DFT results

At the HSE06 level, Zn on Al's site near the interface of amorphous Al2O3 on amorphous InGaZnO4 (0.0 Å into the amorphous InGaZnO4 from interface 1, at a site bonded to 5 O) (remark: one site in one model; a metastable level; this method missed its lab check; includes rebonding) shows a vertical level above valence band of amorphous InGaZnO4 (charge 0 to -1) of 2.51 eV, a relaxation energy after the vertical transition (charge 0 to -1) of 1.33 eV, a vertical level above valence band of amorphous InGaZnO4 (charge -1 to 0) of 0.18 eV, a relaxation energy after the vertical transition (charge -1 to 0) of 1.01 eV and a mass-weighted displacement ΔQ between the charge states (0/-1) of 6.5 amu^½ Å.